Calculated properties

When CdLiRbSe$_{2}$ in I-4m2, #119 is calculated with HSE06, the volume per atom is 27 Å³ per atom.